Simulation summary

1. (110) BiInIr surface [F-43m, #216], 6.8-Å-thick slab: PW91 vacuum work function 4.29 eV
2. (010) PdTiSi2 surface [Pmc2_1, #26], 9.5-Å-thick slab: DFT-PBEsol vacuum work function 4.71 eV
3. (0001) α-Rh2O3 surface, 4.7-Å-thick slab: DFT-PBE vacuum work function 5.11 eV
4. ZrHf2S6, neutral Hf vacancy in a sheet, periodic cell with 36 atoms: HSEsol (remark: doubtful: the cell's symmetry or starting geometry may have kept it from a lower structure) vacuum work function 6.71 eV
5. CdSiSeTe2 [R3m, #160], freestanding sheet, 1 monolayer: DFT (LDA) (remark: doubtful) vacuum work function 4.83 eV
6. MoNbS3Se, Cl on the S site (site 1 of 3) in a sheet, 16.7% Cl doping: WC vacuum work function 5.54 eV
7. (100) SnSb surface [I-4m2, #119], 14.9-Å-thick slab: DFT-PBEsol vacuum work function 4.24 eV
8. TiWO4 [I-4m2], (100) surface, 3.9 Å film: r²SCAN+SOC vacuum work function 3.98 eV